We ran BEEF-vdW on rev-vdW-DF2 geometries on an ordered monolayer of the sulfonic acid C4H10O3S (R-SO3H → RSO3* + ½ H2, R = butyl) on bare Co(0001) (remark: not checked against measurements; a small difference, which magnifies errors) and found that its ΔE per added molecule (3.17 → 3.81 molecules/nm², ΔE < 0 favorable) is -1.2 eV and its ΔE per added molecule (3.81 → 4.76 molecules/nm², ΔE < 0 favorable) is -1.2 eV. When Mo on the Si site at the Σ11 (113)[1-10] symmetric tilt grain boundary of fluorite-structured CoSi2 (solute coverage of 1.07 nm⁻²) is calculated with PBEsol + Landauer transport (remark: the same calculation in r2SCAN missed its lab check on pure metals' clean boundaries; may not be converged), the RA_doped − RA_clean is 0.71 fΩ m², the resistance-area product is 2.59 fΩ m², the mean reflection coefficient for electrons is 67.7 % and the ballistic Landauer conductance per unit area is 0.2618 ×10¹⁵ S/m². We ran r²SCAN with semicore states on an O atom (bonded to 3 In and 1 Zn at 2.10 to 2.19 Å) in amorphous InGaZnO4 of low density (5.24 g/cm³) (defect-free, quenched sample 2) (remark: such values missed their lab check; a learned potential made the glass) and found that its ¹⁷O C_Q is 2.23 MHz. When WCl5 on Si(100)-(2×1) with each dimer atom capped by a single Cl (not dissociated, surface concentration 0.85E14 cm-2) is calculated with r²SCAN+rVV10, the shortest non-bonded adsorbate W to surface Cl distance is 4.04 Å and the largest change in d(W–Cl) from the free to the adsorbed molecule is 0.005 Å. When the Zn interstitial (Zn_{i}) in ordered Hf0.5Zr0.5O2 [Cmmm] (best-case growth conditions for incorporation, μ_Zn = 0 eV with the elemental standard state as zero) is calculated with r²SCAN with HSE06 band edges (remark: a lower state may be missing; not checked against measurements), the E_f(q = +2, E_F = E_VBM) is -4.68 eV and the formation energy with the Fermi level at midgap is 0.62 eV. We ran scalar-relativistic MP2 on a free pair of neutral boron and nickel atoms (ΔE = E_pair − ΣE_atom, lowest electronic state identified) (remark: not checked against measurements; far from CCSD(T), as second order isn't enough) and found that its potential energy of interaction with the atoms 1 Å apart is 11.98 eV, its potential energy of interaction with the atoms 1.1 Å apart is 4.548 eV, its potential energy of interaction with the atoms 1.3 Å apart is -3.427 eV and its potential energy of interaction with the atoms 1.4 Å apart is -5.426 eV. We ran LDA on wurtzite ZnO with Li on 4.17% of the cation sites and In on 4.17% of the cation sites (stress-free, one quasi-random Zn44Li2In2O48 cell) (remark: not checked against measurements) and found that its electromechanical coupling factor kt² is 8.8 %. We ran ωB97M-V/SMD//B3LYP-D4 on the second saddle point along the reaction path for Ge–Si bond rupture by HF in water-solvated Ge(OH)3-SiH3 (cluster model for SiGe) (3 further explicit waters, etchant at 1 mol/L, associative path; at this point: Ge-Si breaks) and found that its Wiberg bond order between the central Ge and the leaving Si is 0.08, its net atomic charge of the germanium centre from intrinsic atomic orbitals is 1.83 e and its intrinsic atomic orbital (IAO) charge of the departing silicon is -0.24 e. When (Al,Y):Hf0.5Zr0.5O2, tetragonal P42/nmc, 3.12% Al plus 3.12% Y cation-site substitution with compensating vacancies on 1.56% of O sites (zero stress, one Hf15Zr15AlYO63 special quasirandom structure (SQS)) is calculated with LDA (remark: not checked against measurements), the direction-averaged optical permittivity is 5.29. When a 5-layer stack of MoS2 in AbA BcB CbC BcB CaC stacking (site order: bottom to top, uppercase = anion) is calculated with rev-vdW-DF2 (remark: not checked against measurements), the theoretical bandgap energy is 0.94 eV. When the gas-phase ion-pair formation e⁻ + SiF3(SMe) → SiF2(SMe)⁺ + F⁻ + e⁻ is calculated with ωB97M-V//ωB97X-D3(BJ) (remark: not checked against measurements), the thermochemical reaction threshold ΔE(0 K) is 10.97 eV. When a Ga atom (bonded to 4 O; 3.99 Å from the defect) at an O vacancy (charge 0; the missing O was bonded to 2 In and 1 Ga; nearest metals Ga at 1.5 Å, In at 1.8 Å, Zn at 3.2 Å, In at 3.3 Å and Zn at 3.4 Å) in amorphous In-Ga-Zn oxide (In:Ga:Zn = 5:1:6) is calculated with LAK on r²SCAN geometries (remark: such values missed their lab check; a learned potential made the glass; includes a lasting rearrangement of the glass; the sign means little, as η is near 1), the ⁷¹Ga C_Q is -12.4 MHz. When the reaction O-H* + O-Hf(NEt2)3* → (O)2Hf(NEt2)2* + HNEt2 (later ligand exchange; following O-H* + Hf(NEt2)4 → O-Hf(NEt2)3* + HNEt2; the grafted Hf is bonded to two O of the surface) on hydroxylated monoclinic HfO2(-111), with 2.3 terminal OH and 2.3 bridging OH per nm² (1.31 nm² cell) is calculated with RPBE//r²SCAN+rVV10 (remark: not checked against measurements), the reaction energy with products at infinite separation is -0.57 eV, the reaction energy to separated products at the most favourable site found is -1.48 eV, the energy change of reaction up to the adsorbed products is -0.17 eV and the desorption energy of the volatile product is -0.40 eV. When HNEtMe adsorbed on bare Cu(111) (coverage 1.14 per nm², intact) is calculated with vdW-DF2 (remark: the same calculation in r2SCAN+rVV10 missed its lab check), the ΔE_ads (negative means binding) is -0.64 eV. When Sn on Si's site in alpha-quartz SiO2 [P3221] (charge -1, spin 1/2, about C1 symmetry, nucleus: O with 2 Si at 1.60 to 1.64 Å, 3.31 Å from the atom with the most spin) is calculated with HSE06 (remark: a lower, rearranged state exists), the p-projected spin magnetization within the atom's PAW sphere is 0.005 electrons. We ran r2SCAN on an O atom (neighbours Ga at 1.84 Å (which has 4 O), Ga at 1.90 Å (5 O), In at 2.19 Å (4 O); 3.21 Å from the defect) at an O vacancy holding one H (charge 0; as H on metal; the missing O was bonded to 3 In; nearest metals In at 1.9 Å, In at 2.1 Å, Ga at 3.2 Å, In at 3.3 Å and In at 3.5 Å) in amorphous In-Ga oxide (In:Ga = 1:1) (remark: not checked against measurements; a learned potential made the glass; it may ionize in a larger cell; this form is never the stable one in HSE06) and found that its ¹⁷O a_iso is -103 MHz, its ¹⁷O hyperfine tensor eigenvalue closest to zero is -90.0 MHz, its principal value of A(¹⁷O) with the second-largest magnitude is -90.0 MHz and its ¹⁷O hyperfine coupling A_zz (largest-magnitude principal value) is -128 MHz. When the stacking fault in the (0001) plane of TiSi2 [P6222] (fault vector 1/6[2-1-10]) is calculated with RPBE on r²SCAN geometries (remark: the same calculation in r2SCAN missed its lab check), the planar fault energy is 508 mJ/m². We ran scalar-relativistic LDA on an isolated pair of neutral Ag and Hf atoms (lowest electronic state found, classical scattering by the repulsive part of the potential, by centre-of-mass energy) (remark: not checked against measurements) and found that its σ_m at 100 eV is 4.98 Å², its σ_m at 300 eV is 3.29 Å², its σ_m at 1000 eV is 1.95 Å² and its σ_m at 3000 eV is 1.11 Å². We ran r²SCAN+rVV10 on the band of the symmetric Hf-Cl stretch of Cl bonded to Hf (mixed with the motion of the slab's own bonds; one mode per cell) at the reacting site after the step O-H* + HfCl4 → O-HfCl3* + HCl on hydroxylated MgO(111), with 13.1 bridging OH per nm² (A_cell = 0.9 nm²) (remark: the product may have lower forms) and found that its mean bond length ⟨r⟩ of the stretching bonds is 2.409 Å and its axial component of the bond's Cartesian interatomic force constant is 9.1 eV/Å². When the reaction Si-CH3 + HF → Si-F + CH4 of one molecule with one Si-CH3 bond in organosilicate glass (SiCOH) with CH3/Si = 2/3 (Si27C18O45H54 model) (in the product state for a single 1.83 Å bond selected for its low transition-state energy, attacked Si coordinated by 3 O and 1 C, leaving C by 3 H and 1 Si at 109°, 110° and 113° to that bond) is calculated with r²SCAN+rVV10 (remark: the glass is a bond-switching model), the net charge on the attacked Si by Bader partitioning is 3.28 e and the QTAIM charge of the molecule's F atom is -0.85 e. When dissociative ionization of gaseous SnCl(OH)3 into Sn(OH)3 + Cl⁺ + 2 e⁻ by electron impact is calculated with B2GP-PLYP-D3(BJ)//ωB97X-D3(BJ) (remark: not checked against measurements), the thermochemical reaction threshold ΔE(0 K) is 16.57 eV. We ran harmonic transition-state theory on r²SCAN+rVV10//rev-vdW-DF2 on RuF5(a) + BH2(a) → RuF4(a) + BH2F(a) on a Ru(0001) surface (remark: the same calculation in rev-vdW-DF2 missed its lab check on barriers; further bonds break past the saddle) and found that its lg(k_f/s⁻¹) at 200 °C, site-normalised, unit coverages is 7.6, its lg(k_f/s⁻¹) at 300 °C, site-normalised, unit coverages is 8.4 and its lg(k_f/s⁻¹) at 400 °C, site-normalised, unit coverages is 9.1. We ran ωB97M-V/SMD//B3LYP-D4 on the aqueous-phase hydrolysis of the Si-O linkage by water in the Si(OH)3-OSi(OH)3 cluster representing SiO2 (extra explicit H2O: 2, medium: pure water, mechanism: associative) (remark: this method missed its lab check; in ωB97M-V/SMD it lies below a neighboring minimum, so is no barrier from that side) and found that its free energy of the Si–O bond-forming transition state TS1 relative to the isolated reactants at 25 °C is 53.7 kJ/mol and its free energy of the hydrogen-transfer transition state TS2 with respect to the isolated reactants at 25 °C is 81.5 kJ/mol. When the gas-phase ligand exchange CoCl2 + AlH3 → CoHCl + AlH2Cl is calculated with PW6B95-D3(BJ)//ωB97X-D3(BJ) (remark: not checked against measurements), the ΔH_rxn at 298 K is -6.1 kJ/mol. When the F-43m GaAs host with tin incorporated at 1.56% of the gallium lattice positions (3.4×10²⁰ cm⁻³) (periodically repeated neutral dopants, lattice constants fixed at the undoped r2SCAN values, no SOC) is calculated with r2SCAN (remark: not checked against measurements; the sampled k-points may miss some valleys), the E_F − E_C (undoped host with the same number of electrons in jellium) is 0.623 eV. We ran a collision-limit estimate on r²SCAN-D4//PBE0-D3(BJ) on the gas-phase reaction HfCl3(StBu) → HfCl3 + StBu (remark: not checked against measurements) and found that its upper bound on log10(k∞/s⁻¹) at 200 °C is -22.0, its upper bound on log10(k∞/s⁻¹) at 300 °C is -14.8 and its upper bound on log10(k∞/s⁻¹) at 400 °C is -9.7. We ran PBEsol on tetragonal (P42/nmc) ZrO2 with Ga on 6.25% of the cation sites and V on 6.25% of the cation sites (stress-free, one quasi-random Zr28Ga2V2O64 cell) (remark: not checked against measurements; the tetragonal cell is distorted, and is tetragonal only on average) and found that its direction-averaged optical permittivity is 5.56. We ran DD-r²SCAN on interstitial Ru in wurtzite GaN [P63mc] (net spin 0 μB at charge +2 and 1 μB at charge +1) (remark: one charge is never the lowest (negative U); from an extrapolated curve; such barriers missed their lab check, and real ones can be far lower) and found that its classical electron capture barrier at charge +2 from the configuration coordinate diagram is 0.00 eV. When fcc Al is calculated with r2SCAN, the cell parameter a is 3.9947 Å. In the lab, it shows a = 4.04 Å (fcc, 298 K). When an O atom (bonded to 3 Ga; 3.62 Å from the defect) at interstitial H (charge -1; as a hydroxyl; nearest metals Ga at 2.4 Å, Ga at 2.5 Å, Ga at 2.5 Å, Ga at 2.6 Å and Ga at 2.9 Å) in a-Ga2O3 is calculated with HSE06 on r²SCAN geometries (remark: such values missed their lab check; a learned potential made the glass; metals trap two of the electrons, and in HSE06 such forms are almost never as stable as charge +1), the ¹⁷O C_Q is 6.13 MHz. We ran r2SCAN on a Zn atom (bonded to 5 O; 2.60 Å from the defect) at interstitial H (charge +1; as a hydroxyl; nearest metals Zn at 2.4 Å, Ga at 2.4 Å, Ga at 2.5 Å, Ga at 2.5 Å and Zn at 2.6 Å) in amorphous 1:3:6 indium-gallium-zinc oxide (remark: not checked against measurements; a learned potential made the glass; includes a lasting rearrangement of the glass; without the cell's charged background, about 0.2 eV higher per unit of positive charge; with the core hole its sign may differ) and found that its Zn 1s binding energy shift without final-state effects, relative to the Zn average in the defect-free film is 0.31 eV and its Zn 1s binding energy shift in the initial-state approximation, relative to the same atom without the defect is 0.02 eV. When gaseous Ti(NH2)(NMe2)⁻ (doublet, anion of: amido(dimethylamido)titanium) is calculated with ωB97X-D3(BJ), the Ti Hirshfeld charge is -0.25 e, the Hirshfeld group charge q(NH2) of the amido ligand is -0.34 e, the Hirshfeld charge on the NMe2 ligand is -0.41 e, the Hirshfeld spin population ρ_spin(Ti) is 1.06, the Hirshfeld-integrated spin density on the amide (NH2) ligand is -0.02 and the Hirshfeld spin population on the dimethylamido ligand is -0.03.